Simulation summary

## adsorbate-free Cu(111) surface, ordered monolayer of C6H6O (R-OH → RO* + ½ H2, R = phenyl), 5.21 molecules/nm², 2 per cell
optB88-vdW on rev-vdW-DF2 geometries results
remark: not checked against measurements; noisy by about 0.05 eV
work function of the surface without the monolayer: 5.08 eV

## adsorbate-free Mo(110) surface, ordered monolayer of the phosphonic acid C4H11O3P (R-PO(OH)2 → RPO3* + H2, R = butyl), 3.58 molecules/nm², 1 per cell
optB88-vdW on rev-vdW-DF2 geometries results
remark: not checked against measurements; noisy by about 0.05 eV
work function of the surface without the monolayer: 4.85 eV

## adsorbate-free Ir(111) surface, ordered monolayer of the phosphonic acid C8H19O3P (R-PO(OH)2 → RPO3H* + ½ H2, R = octyl), 5.24 molecules/nm², 1 per cell
rev-vdW-DF2 results
remark: not checked against measurements
work function of the surface without the monolayer: 5.79 eV

## adsorbate-free Ag(111) surface, ordered monolayer of the carboxylic acid C19H38O2 (R-COOH → RCOO* + ½ H2, R = octadecyl), 4.63 molecules/nm², 1 per cell
optB88-vdW on rev-vdW-DF2 geometries results
remark: not checked against measurements; noisy by about 0.05 eV
work function of the surface without the monolayer: 4.78 eV